Simulation summary

crystal	case	theory	remark	result
initially clean Al(111) after adsorption of 3.6 N atoms per nm²	reaction N(g) → N(surface), cell area 0.83 nm²	RPBE//r2SCAN+rVV10	r2SCAN+rVV10 missed its lab check; a rebuilt layer, which a real surface needn't reach	mean reaction energy (from zero up to this coverage) -6.09 eV
HfO2 (amorphous, initially bare) after 2-for-1 substitution of F for O at 7.5 O sites per square nanometer	reaction O(surface) + 2 HF(g) → 2 F(surface) + H2O(g), cell area 1.20 nm²	rev-vdW-DF2//r2SCAN+rVV10	not checked against measurements; a rebuilt layer, which a real surface needn't reach; one patch of a glass that a learned potential made; the slab may be too thin	mean reaction energy (from zero up to this coverage) -1.70 eV; mean reaction energy (from 5.0 per nm² up to this coverage) -1.26 eV
initially bare a-Al2O3 with 5.4 HF adsorbed per nm²	reaction HF(g) → HF(surface, split or whole), cell area 1.11 nm²	r2SCAN+rVV10	not checked against measurements; a rebuilt layer, which a real surface needn't reach; one patch of a glass that a learned potential made; the slab may be too thin	mean reaction energy (from zero up to this coverage) -1.89 eV; mean reaction energy (from 2.7 per nm² up to this coverage) -1.41 eV
originally adsorbate-free Si(100) with buckled dimer rows in p(2×2) order, with 13.5 H nm⁻² added by adsorption	reaction 1/2 H2(g) → H(surface), cell area 1.18 nm²	HSE06//r2SCAN+rVV10	r2SCAN+rVV10 missed its lab check on metals; a rebuilt layer, which a real surface needn't reach	mean reaction energy (from zero up to this coverage) -0.55 eV; mean reaction energy (from 10.2 per nm² up to this coverage) 0.05 eV
monolayer MoS2, after adsorbing 11.5 F per nm²	reaction 1/2 F2(g) → F(surface), 1.40 nm² cell	RPBE//r2SCAN+rVV10	not checked against measurements; a rebuilt layer, which a real surface needn't reach; its electronic state is in doubt	mean reaction energy (from zero up to this coverage) -1.73 eV; mean reaction energy (from 5.7 per nm² up to this coverage) -1.80 eV
α-quartz SiO2(0001) with an initial geminal silanol density of 9.7 OH nm⁻², following HF adsorption at 0.7 nm⁻²	reaction HF(g) → HF(surface, split or whole), cell area 1.44 nm²	RPBE//r2SCAN+rVV10	not checked against measurements	mean reaction energy (from zero up to this coverage) -0.49 eV
MgO(100) (initially clean) + 2.8 HF(ads) per nm²	reaction HF(g) → HF(surface, split or whole), cell area 1.41 nm²	HSE06//r2SCAN+rVV10	not checked against measurements; a rebuilt layer, which a real surface needn't reach	mean reaction energy (from zero up to this coverage) -1.40 eV; mean reaction energy (from 0.7 per nm² up to this coverage) -1.55 eV
initially bare Y2O3(111) slab in the bixbyite structure with 4.6 O/nm² removed and 2 Cl added in place of each	reaction O(surface) + Cl2(g) → 2 Cl(surface) + 1/2 O2(g), cell area 1.94 nm²	r2SCAN+rVV10	not checked against measurements; a rebuilt layer, which a real surface needn't reach	mean reaction energy (from zero up to this coverage) -2.20 eV
initially clean Ir(111) after adsorption of 3.9 S atoms per nm²	reaction 1/2 S2(g) → S(surface), cell area 0.76 nm²	RPBE//r2SCAN+rVV10	r2SCAN+rVV10 missed its lab check	mean reaction energy (from zero up to this coverage) -2.48 eV; mean reaction energy (from 1.3 per nm² up to this coverage) -2.44 eV
initially clean wurtzite ZnO(10-10) surface after adsorption of 6.0 H atoms per nm²	reaction 1/2 H2(g) → H(surface), cell area 1.34 nm²	r2SCAN+rVV10	not checked against measurements	mean reaction energy (from zero up to this coverage) -0.23 eV; mean reaction energy (from 4.5 per nm² up to this coverage) -0.29 eV
Mo(110) with 14.3 F atoms per nm² coadsorbed with a pre-existing (2×1) half monolayer of O in three-fold hollow sites	reaction HF(g) → F(surface) + 1/2 H2(g), cell area 1.12 nm²	r2SCAN+rVV10	this method missed its lab check; a rebuilt layer, which a real surface needn't reach	mean reaction energy (from zero up to this coverage) -0.77 eV
initially bare AlN(10-10), after adsorbing 6.5 Cl per nm²	reaction Cl(g) → Cl(surface), 0.93 nm² cell	HSE06//r2SCAN+rVV10	not checked against measurements; a rebuilt layer, which a real surface needn't reach	mean reaction energy (from zero up to this coverage) -3.41 eV
initially bare Ni(110), after adsorbing 2.9 H per nm²	reaction 1/2 H2(g) → H(surface), 0.68 nm² cell	RPBE//r2SCAN+rVV10	r2SCAN+rVV10 missed its lab check; its electronic state is in doubt	mean reaction energy (from zero up to this coverage) -0.20 eV; mean reaction energy (from 1.5 per nm² up to this coverage) -0.27 eV
anatase TiO2(101) following replacement of oxygen by fluorine on the bare surface, 1.7 O/nm² removed and 2 F added per O	reaction O(surface) + 2 HF(g) → 2 F(surface) + H2O(g), cell area 1.16 nm²	rev-vdW-DF2//r2SCAN+rVV10	not checked against measurements	mean reaction energy (from zero up to this coverage) -1.32 eV; mean reaction energy (from 0.9 per nm² up to this coverage) -1.34 eV
initially bare TiN(100), after adsorbing 22.4 F per nm²	reaction F(g) → F(surface), 0.71 nm² cell	r2SCAN+rVV10	not checked against measurements; a rebuilt layer, which a real surface needn't reach; the slab may be too thin	mean reaction energy (from zero up to this coverage) -4.88 eV
rearranged form of bare C54-TiSi2(001), after adsorbing 0.6 H per nm²	reaction H(g) → H(surface), cell area 1.57 nm²	RPBE//r2SCAN+rVV10	not checked against measurements	mean reaction energy (from zero up to this coverage) -2.42 eV
fluorinated rutile SnO2(110) surface with 4.7 terminal and 4.7 bridging F atoms per nm², in which 0.8 O atoms per nm² are then each replaced by 2 F	reaction O(surface) + F2(g) → 2 F(surface) + 1/2 O2(g), cell area 1.29 nm²	HSE06//r2SCAN+rVV10	not checked against measurements; a rebuilt layer, which a real surface needn't reach; sensitive to the slab's thickness	mean reaction energy (from zero up to this coverage) -3.01 eV
initially clean Cu(111) after adsorption of 4.6 O atoms per nm²	reaction H2O(g) → O(surface) + H2(g), cell area 0.66 nm²	rev-vdW-DF2//r2SCAN+rVV10	r2SCAN+rVV10 missed its lab check	mean reaction energy (from zero up to this coverage) 0.76 eV
β-Si3N4(0001) slab first terminated by 6.0 F and 6.0 NH per nm², now with 3 additional F in place of each of 2.0 N per nm²	reaction N(surface) + 3/2 F2(g) → 3 F(surface) + 1/2 N2(g), cell area 1.50 nm²	RPBE//r2SCAN+rVV10	not checked against measurements; a rebuilt layer, which a real surface needn't reach	mean reaction energy (from zero up to this coverage) -9.40 eV
initially clean Ru(0001) after adsorption of 15.9 Cl atoms per nm²	reaction 1/2 Cl2(g) → Cl(surface), cell area 0.76 nm²	r2SCAN+rVV10	this method missed its lab check; a rebuilt layer, which a real surface needn't reach	mean reaction energy (from zero up to this coverage) -1.60 eV; mean reaction energy (from 11.9 per nm² up to this coverage) -0.25 eV
initially bare GaAs(110), after adsorbing 8.9 Cl per nm²	reaction Cl(g) → Cl(surface), 1.35 nm² cell	HSE06//r2SCAN+rVV10	r2SCAN+rVV10 missed its lab check on metals; a rebuilt layer, which a real surface needn't reach	mean reaction energy (from zero up to this coverage) -2.89 eV
OH/H2O-terminated GaN(0001) (3:1, one ligand on every top Ga) after OH-to-Br exchange at 2.9 sites/nm²	reaction OH(surface) + HBr(g) → Br(surface) + H2O(g), cell area 1.05 nm²	RPBE//r2SCAN+rVV10	not checked against measurements; a rebuilt layer, which a real surface needn't reach; the polar slab has an unscreened field; the starting surface has a lower form	mean reaction energy (from zero up to this coverage) -0.64 eV; mean reaction energy (from 1.0 per nm² up to this coverage) -0.70 eV
(2×1)-reconstructed Si0.5Ge0.5(100) surface with every dimer atom capped by a single H, after adsorbing 1.6 × 10¹⁴ O atoms/cm²	reaction O(g) → O(surface), cell area 1.23 nm²	HSE06//r2SCAN+rVV10	r2SCAN+rVV10 missed its lab check on metals; a rebuilt layer, which a real surface needn't reach; one random arrangement of the alloy	mean reaction energy (from zero up to this coverage) -6.20 eV
rearranged form of amorphous Ta2O5 with OH, after adsorbing 4.7 HF per nm²	reaction HF(g) → HF(surface, split or whole), 1.27 nm² cell	r2SCAN+rVV10	not checked against measurements; a rebuilt layer, which a real surface needn't reach; one patch of a glass that a learned potential made	mean reaction energy (from zero up to this coverage) -1.28 eV; mean reaction energy (from 3.1 per nm² up to this coverage) -0.96 eV